crystal & symmetry & method & polycrystalline shear wave velocity [km/s] & θ_D from elastic constants [K] \\
\hline
TiRhNiCu & #47 & HSE06 hybrid DFT & 3.247 & 464.0 \\
EuZn₂GaSi & #107 & HSE06 hybrid DFT & 2.895 & 353.4 \\
BeSiAs₂ & #33 & DFT (PBEsol) & 3.738 & 463.3 \\
InAl₃P₃Sb & #156 & DFT (PBEsol) & 3.130 & 361.9 \\
ZnScAlSe₃Te & #1 & DFT (PBEsol) & 1.678 & 187.3 \\
HfTiNi₂Si₈ & #10 & PET-OMat-S (machine-learned potential) & 3.479 & 465.5 \\
Ti3TaNb2Mo3Al3 & Cmm2 & PET-OMAD-S (machine-learned potential) & 3.030 & 399.6 \\
CdZn₃S₃Se & #25 & WC & 2.285 & 276.6 \\